## RbKTl2Te2 in P-3m1
r2SCAN+rVV10 results
K quadrupolar coupling magnitude: 2.55 MHz
highest pure quadrupole resonance frequency of potassium: 1.28 MHz
EFG Vzz (Tl): 9.55 ×10²¹ V/m²
η of the EFG at Tl: 0.00
EFG Vzz (Te): -5.40 ×10²¹ V/m²
η of the EFG at Te: 0.00

## Ba2PPt6Sb in No. 12
r2SCAN results
Sb quadrupolar coupling magnitude: 72.8 MHz
highest pure quadrupole resonance frequency of antimony: 20.4 MHz
EFG Vzz (P): 1.58 ×10²¹ V/m²
η of the EFG at P: 0.57

## LaPd7Bi2 in I4/mmm
r2SCAN results
Bi quadrupolar coupling magnitude: 170 MHz
highest pure quadrupole resonance frequency of bismuth: 28.3 MHz

## Br6CsLiPu in No. 163
r2SCAN+U results
Li quadrupolar coupling magnitude: 0.0092 MHz
highest pure quadrupole resonance frequency of lithium: 0.0046 MHz
EFG Vzz (Br): 11.6 ×10²¹ V/m²
η of the EFG at Br: 0.60
Br quadrupolar coupling magnitude: 86.5 MHz
highest pure quadrupole resonance frequency of bromine: 45.7 MHz